| Formula | Symmetry | Case | Method | Remark | Result |
|---|---|---|---|---|---|
| ZrIr3B4 | P63/m | r2SCAN structure | LAK + Boltzmann transport with a constant mean free path | the same calculation in r2SCAN missed its lab check; so anisotropic that a polycrystal's value can lie far from the mean | apparent carrier density 1/(e·abs(⟨R_H⟩)) at 295 K 2.85 ×10²² cm⁻³; μ_H/λ at 295 K (mean free path λ in nm) 1.14 cm²/(V s) |
| H-terminated Si(111) (one H per surface Si atom) | - | etch step (*Si)GeH3 + H(g) → *Si• + GeH4(g) (H• breaking the last Ge-Si back bond, from the Ge side), 1.15 nm² cell | r2SCAN+rVV10 | its k-points omit Γ, so the gap may be too wide | highest occupied level of the slab relative to the vacuum level before reaction -5.06 eV; energy of the lowest unoccupied state of the initial slab, referenced to vacuum -3.62 eV; E_HOMO of the reacted slab (E_vac = 0, any gas product removed) -5.06 eV; lowest unoccupied orbital energy ε_LUMO of the slab relative to E_vac (post-step, any volatile product removed) -3.95 eV |
| free pair of neutral carbon and hafnium atoms | - | lowest electronic state found, head-on collision, by centre-of-mass energy | scalar-relativistic MP2 | not checked against measurements | distance of closest approach at 300 eV 0.634 Å; distance of closest approach at 1000 eV 0.4348 Å; distance of closest approach at 3000 eV 0.2884 Å |
| gaseous RuF2Cl | - | name: chlorodifluororuthenium | binary-encounter-Bethe (BEB) theory on Hartree-Fock orbitals with an ωB97M-V threshold | not checked against measurements; Hartree-Fock's electronic state may differ from DFT's | total cross section for ionization by electron impact at 12 eV 0.0741 Å²; total cross section for ionization by electron impact at 15 eV 0.625 Å²; total cross section for ionization by electron impact at 20 eV 2.15 Å²; total cross section for ionization by electron impact at 30 eV 4.95 Å²; total cross section for ionization by electron impact at 50 eV 7.63 Å²; total cross section for ionization by electron impact at 70 eV 8.53 Å² |
| gas-phase reaction AlH2(SMe) → AlH2 + SMe | - | - | a collision-limit estimate on CCSD(T)//PBE0-D3(BJ) | not checked against measurements | log10 of the upper limit to the high-pressure-limit rate constant (s⁻¹) at 200 °C -23.9; log10 of the upper limit to the high-pressure-limit rate constant (s⁻¹) at 300 °C -16.7; log10 of the upper limit to the high-pressure-limit rate constant (s⁻¹) at 400 °C -11.6 |
| Zr interstitial within a freestanding 1T-ZrSe₂ monolayer | - | - | rev-vdW-DF2 | a shallow level, mostly set by the cell's size; depends on the cell's size; the same atoms are lower as another defect; such values missed their lab check | (+1/0) defect level above the top of the valence band 0.33 eV; (+1/0) defect level below the bottom of the conduction band 0.12 eV; vacuum-aligned ε(+1/0) -5.43 eV |
| CH₂CHC* + O* -> CHCHC* + OH* on Ir (211) | - | - | RPBE//rev-vdW-DF2 | not checked against measurements | reaction energy E_rxn, non-interacting separate adsorbates -0.30 eV |
| free-standing ZrO₂ slab (parent phase: antipolar orthorhombic Pbca, orientation: (211), cation layers: 5) | - | indexed on a 10.1 × 5.3 × 5.1 Å cell, at -1.5% biaxial strain, bare | one-shot HSE06 on r2SCAN+rVV10 orbitals and geometries | not checked against measurements | surface formation energy (mean of both faces, relative to the equally strained crystal) 1.1 J/m²; energy with respect to strain-free monoclinic bulk (P21/c) 364.4 meV per cation; energy of the equally strained parent crystal relative to the unstrained bulk monoclinic (P21/c) phase 71.7 meV per cation |
| bare TiN(100) | - | reaction RuO4 → RuO3* + O* at a full inhibitor layer of butanal (bound by butanal → C4H7O* + ½ H2; 5.6 per nm²), 1.78 nm² cell, gas at 10 Pa | transition-state theory on optB88-vdW//r2SCAN+rVV10 | not checked against measurements; a higher saddle may lie on the way; each molecule is taken to wait as the bound ion; from a constrained structure, not a true saddle; its electronic state is in doubt; other bonds change too; the adsorbed precursor is ionized, so this holds only at about one per cell; the inhibitors move aside, over an unknown barrier; the top may be a constrained point on the way into the layer; with estimated vibrations | log10 of net reaction events per site per second at 150 °C, disregarding competing reactions 1.1; log10 of net reaction events per site per second at 250 °C, disregarding competing reactions 1.7; log10 of net reaction events per site per second at 350 °C, disregarding competing reactions 1.5 |
| chlorinated m-HfO₂(1̄11) with 9.2 Cl/nm² | - | top Hf atom (originally bonded to 4 O and 3 Cl) carrying 4 I (the surface has 4 Cl fewer), 1.31 nm² cell | r2SCAN+rVV10 | includes the strain of a crowded layer | atomic charge of Hf from Bader analysis 2.19 e; total ligand charge from Bader analysis -2.17 e; outward displacement Δz of the hafnium atom 4.00 Å; bond length from the Hf atom to its nearest bonded surface atom 2.55 Å; number of bonds still linking the Hf atom to the surface 1 |
| 2H-MoS2 | P63/mmc | N on S's site next to a vacancy of S, 2H polytype, at the measured lattice, charge +1, C3v symmetry, local vibrational mode: the 2nd highest of 2 | DFT (r2SCAN) | the structure may be metastable in r2SCAN; may lie within the host's longitudinal optical band | harmonic wavenumber ν̃ 491 cm-1; harmonic wavenumber after ¹⁴N → ¹⁵N isotopic substitution at the defect N atom 484 cm-1 |
| the reaction SiBr* + H* → HBr* + Si* on Si-terminated hexagonal MoSi2(10-11) | - | - | harmonic transition-state theory on RPBE//rev-vdW-DF2 | - | log10 of the forward rate constant in site⁻¹ s⁻¹ at 200 °C and unit coverages -4.7; log10 of the forward rate constant in site⁻¹ s⁻¹ at 300 °C and unit coverages -1.6; log10 of the forward rate constant in site⁻¹ s⁻¹ at 400 °C and unit coverages 0.6; common logarithm of the rate constant of the back reaction in s⁻¹ per site, at 300 °C and unit coverages 8.1 |
| gas-phase dissociative electron attachment e⁻ + ZrCl2(OiPr) → ZrCl2 + OiPr⁻ | - | - | B2GP-PLYP-D3(BJ)//ωB97X-D3(BJ) | not checked against measurements | thermodynamic threshold energy at 0 K 3.70 eV |
| SrRh2Ge2 | I4/mmm | r2SCAN structure | LAK + Boltzmann transport with a constant mean free path | the same calculation in r2SCAN missed its lab check; the mean Hall coefficient's sign depends on the scattering that is assumed | initial slope dρ_H/dB of the ordinary Hall resistivity for B ∥ a at 295 K (negative if electron-like) 2.92 ×10⁻¹⁰ m³/C; low-field ordinary Hall coefficient R_H at 295 K for B ∥ c -9.97 ×10⁻¹⁰ m³/C; orientation-averaged normal Hall coefficient at 295 K (low field, negative for n-type conduction) -1.38 ×10⁻¹⁰ m³/C |
| amorphous multicomponent oxide with In, Ga and Zn cations in a mole ratio of 2:1:1 | - | O atom (bonded to 2 In and 1 Ga at 1.81 to 2.12 Å), defect-free, quenched sample 6 | DFT (r2SCAN) | such values missed their lab check; a learned potential made the glass | C_Q (e²qQ/h) of ¹⁷O 5.54 MHz; quadrupole asymmetry parameter η 0.27 |
| gaseous MoF3Cl3 | - | name: trichlorotrifluoromolybdenum | PBE0-D3(BJ)//ωB97X-D3(BJ) | not checked against measurements | IP_vert 11.47 eV; IE_ad 10.58 eV; vertical electron affinity 4.35 eV; EA_ad 4.65 eV; first VDE of the corresponding monoanion 4.85 eV |